compound  symmetry  system  method  remark  result
Ga₄Al₃AsSb₆  P1, no. 1  -  HSE  -  calculated HOMO-LUMO energy gap ΔE_HL 0.044 eV
Rb₂Se₅  C2/m, no. 12  (010) slab, 17.0 Å thick  HSE  -  electron affinity χ 3.08 eV
CsVCl6  F-43m  (110) surface, 7.1 Å film  DFT-LDA  doubtful: it includes the strain energy of another functional's geometry  surface energy 0.08 J m⁻²
ScAu₂Zn₂Ga  P3̄m1, no. 164  -  GGA-PBEsol  -  K_0 107 GPa